Calculated properties

At the r2SCAN+rVV10 level, CsTh2As2P (P-3m1) (temperature: 300) shows a κL along c at 300 K (r2SCAN-BTE) of 1.77 W m-1 K-1.